a free-standing (101) film of 8 cation layers cut from polar orthorhombic (Pca21) HfO2 (polar axis c, with 1 × (NH2⁻ added on the positive face and H⁺ added on the negative face) per 36 Å² cell) was studied in r2SCAN on r2SCAN+rVV10 geometries (remark: not checked against measurements; sensitive to the arrangement of H), where its vacuum level of the positively polarized surface relative to the negatively polarized surface equals 0.36 eV.
a polar o-phase (Pca21) ZrO2 (011) film with 7 layers of metal ions and vacuum on both sides (polar axis ∥ c, adsorbate-free) was studied in PBEsol on r2SCAN+rVV10 geometries (remark: not checked against measurements; it may have no barrier to the lower form; only metastable), where its vacuum level of the positively polarized surface relative to the negatively polarized surface equals -1.48 eV.
a free-standing (100) film of 8 cation layers cut from polar orthorhombic (Pca21) Hf0.5Zr0.5O2 (polar axis c, Hf and Zr in alternate planes, with 2 H2O taken up on each face per 26 Å² cell) was studied in LDA on r2SCAN+rVV10 geometries (remark: not checked against measurements; sensitive to the arrangement of H), where its vacuum level of the positively polarized surface relative to the negatively polarized surface equals -0.40 eV.